AlAg$_{2}$Ti (space group #123)
functional: DFT (r2SCAN)
volume per atom: 17 Å³ per atom

CsLaIn2Br6 (space group R3), neutral Br vacancy (2-fold site), 30-atom cell
functional: DFT-LDA
net μ$_{spin}$ per cell: 1 μ_B
maximum local spin moment: 0.384 μ_B